hexagonal La2O3 [P-3m1], Hf on La's site next to Sr on La's site, in its lowest form at each charge; DFT (r2SCAN) (remark: depends on the cell's size; not checked against measurements); relaxation volume (charge state -2, electron reservoir at the VBM): 4.3 Å³; relaxation volume (charge state -2, electron reservoir at the CBM): 3.7 Å³
AlCTa2 [P63/mmc, no. 194], bound B–vacancy pair, with the vacancy on the Al site,, B adjacent to 4 Al and 6 Ta; DFT (r2SCAN) (remark: rough, from a coarse k-mesh); V_rel: -6.7 Å³
low quartz (O2Si), gallium replacing silicon paired with gallium replacing silicon (GaSi–GaSi), ground-state structure at each charge state q; hybrid DFT (HSE06) (remark: not checked against measurements); relaxation volume in charge state 0: 26.0 Å³; formation energy sensitivity to equibiaxial tensile strain in the (001) plane for the defect with charge 0, ∂E_form/∂ε: -143 meV/%; minimum ∂E_form/∂ε over orientations, uniaxial tension along [100] with lateral relaxation, charge state 0: -93 meV/%; dE_f/dε for uniaxial stress ∥ [100] (ε > 0 in tension, q = 0, max. over orientations): -27 meV/%
monoclinic HfO2, scandium replacing hafnium paired with a vacant oxygen site (ScHf–VO), ground-state structure at each charge state q; hybrid DFT (HSE06) (remark: not checked against measurements); relaxation volume (charge state -1, electron reservoir at the VBM): -0.7 Å³; relaxation volume (charge state -1, electron reservoir at the CBM): -0.8 Å³; change in formation energy per unit tensile biaxial strain in the (001) plane for charge state -1 with the Fermi level at the valence band maximum: -34 meV/%; slope of defect formation energy vs. tensile strain, uniaxial stress along [100], charge -1, Fermi level at the valence band edge: -41 meV/%
sapphire (Al2O3), lanthanum replacing aluminum (LaAl), ground-state structure at each charge state q; DD-r²SCAN (remark: not checked against measurements); relaxation volume (charge state +1, electron reservoir at the VBM): 18.8 Å³; relaxation volume (charge state +1, electron reservoir at the CBM): 26.9 Å³
zinc-blende AlAs [F-43m, no. 216], silicon replacing aluminum paired with a vacant arsenic site (SiAl–VAs), ground-state structure at each charge state q; DD-r²SCAN (remark: not checked against measurements); relaxation volume in charge state 0: -22.5 Å³; formation energy sensitivity to equibiaxial tensile strain in the (001) plane for the defect with charge 0, ∂E_form/∂ε: 115 meV/%; minimum ∂E_form/∂ε over orientations, uniaxial tension along [110] with lateral relaxation, charge state 0: -4 meV/%; dE_f/dε for uniaxial stress ∥ [110] (ε > 0 in tension, q = 0, max. over orientations): 117 meV/%
c-Si, substitutional gold impurity paired with a substitutional nitrogen impurity (AuSi–NSi), ground-state structure at each charge state q; DFT (r2SCAN); relaxation volume (charge state +1, electron reservoir at the VBM): -17.9 Å³; relaxation volume (charge state +1, electron reservoir at the CBM): -20.8 Å³; biaxial strain coefficient of the defect formation energy ((001) plane, tensile positive), lowest value over all orientations, charge state +1, Fermi energy at the valence-band edge: 89 meV/%; maximum dE_f/dε over defect orientations for biaxial tensile strain in the (001) plane, q = +1, E_F at the VBM: 161 meV/%; rate of change of the formation energy with uniaxial-stress tensile strain along [110], q = +1, Fermi energy at the valence band edge, lowest value over orientations: -4 meV/%; formation energy change per unit tensile strain under [110] uniaxial stress, highest value over orientations, q = +1, E_F at the valence band maximum: 156 meV/%
wurtzite GaN [P63mc], Ge on Ga's site next to Li on Ga's site, in its lowest form at each charge; DD-r²SCAN (remark: not checked against measurements); relaxation volume (charge state -1, electron reservoir at the VBM): -0.4 Å³; relaxation volume (charge state -1, electron reservoir at the CBM): -6.4 Å³; change in formation energy per unit tensile biaxial strain in the (001) plane for charge state -1 with the Fermi level at the valence band maximum: 29 meV/%; rate of change of the formation energy with uniaxial-stress tensile strain along [100], q = -1, Fermi energy at the valence band edge, lowest value over orientations: 8 meV/%; formation energy change per unit tensile strain under [100] uniaxial stress, highest value over orientations, q = -1, E_F at the valence band maximum: 10 meV/%
rock-salt TiN [Fm-3m], S on Ti's site; DFT (r2SCAN) (remark: not checked against measurements); V_rel: 3.7 Å³; strain derivative of the formation energy under tensile biaxial strain in the (001) plane: -108 meV/%; strain coefficient of the formation energy for uniaxial stress along [100], tension positive: -44 meV/%
MgO [Fm-3m, no. 225], calcium replacing magnesium paired with a vacant magnesium site (CaMg–VMg), at the energy minimum of the migration path; DFT (r2SCAN) (remark: not checked against measurements); relaxation volume (charge state -2, electron reservoir at the VBM): 13.7 Å³; relaxation volume (charge state -2, electron reservoir at the CBM): -5.9 Å³
body-centered cubic Nb, substitutional iridium impurity (IrNb); RPBE (remark: the same calculation in PBEsol missed its lab check); V_rel: -5.7 Å³; strain derivative of the formation energy under tensile biaxial strain in the (110) plane: 30 meV/%; strain coefficient of the formation energy for uniaxial stress along [100], tension positive: 17 meV/%
wurtzite OZn, silver replacing zinc paired with the zinc self-interstitial (Ag_Zn–Zn_i), ground-state structure at each charge state q; DD-r²SCAN (remark: not checked against measurements); relaxation volume (charge state +1, electron reservoir at the VBM): 18.2 Å³; relaxation volume (charge state +1, electron reservoir at the CBM): 20.7 Å³; change in formation energy per unit tensile biaxial strain in the (001) plane for charge state +1 with the Fermi level at the valence band maximum: -152 meV/%; rate of change of the formation energy with uniaxial-stress tensile strain along [100], q = +1, Fermi energy at the valence band edge, lowest value over orientations: -43 meV/%; formation energy change per unit tensile strain under [100] uniaxial stress, highest value over orientations, q = +1, E_F at the valence band maximum: -38 meV/%
2H-AlN, beryllium replacing aluminum paired with a vacant nitrogen site (BeAl–VN), ground-state structure at each charge state q; DFT (r2SCAN) (remark: not checked against measurements); relaxation volume (charge state +1, electron reservoir at the VBM): -1.0 Å³; relaxation volume (charge state +1, electron reservoir at the CBM): 5.7 Å³; change in formation energy per unit tensile biaxial strain in the (001) plane for charge state +1 with the Fermi level at the valence band maximum: 89 meV/%; rate of change of the formation energy with uniaxial-stress tensile strain along [100], q = +1, Fermi energy at the valence band edge, lowest value over orientations: 14 meV/%; formation energy change per unit tensile strain under [100] uniaxial stress, highest value over orientations, q = +1, E_F at the valence band maximum: 68 meV/%
Ni2Si [Pnma, no. 62], migration of the phosphorus interstitial, in its stable configuration P displaces Si and occupies its site, at the highest-energy transition state for 3D diffusion, P coordinated by 5 Ni and 2 Si; DFT (r2SCAN) (remark: rough, from a coarse k-mesh); V_rel: 21.4 Å³
4H-CSi, phosphorus replacing silicon paired with the carbon self-interstitial (P_Si–C_i), ground-state structure at each charge state q; DFT (r2SCAN) (remark: not checked against measurements); relaxation volume (charge state -1, electron reservoir at the VBM): 10.4 Å³; relaxation volume (charge state -1, electron reservoir at the CBM): 10.0 Å³; change in formation energy per unit tensile biaxial strain in the (001) plane for charge state -1 with the Fermi level at the valence band maximum: -339 meV/%; rate of change of the formation energy with uniaxial-stress tensile strain along [100], q = -1, Fermi energy at the valence band edge, lowest value over orientations: -234 meV/%; formation energy change per unit tensile strain under [100] uniaxial stress, highest value over orientations, q = -1, E_F at the valence band maximum: 61 meV/%
monoclinic O2Zr [P21/c, no. 14], fluorine replacing oxygen paired with magnesium replacing zirconium (FO–MgZr), ground-state structure at each charge state q; DFT (r2SCAN) (remark: not checked against measurements); relaxation volume (charge state -1, electron reservoir at the VBM): 0.9 Å³; relaxation volume (charge state -1, electron reservoir at the CBM): 0.8 Å³; change in formation energy per unit tensile biaxial strain in the (001) plane for charge state -1 with the Fermi level at the valence band maximum: 14 meV/%; slope of defect formation energy vs. tensile strain, uniaxial stress along [100], charge -1, Fermi level at the valence band edge: -47 meV/%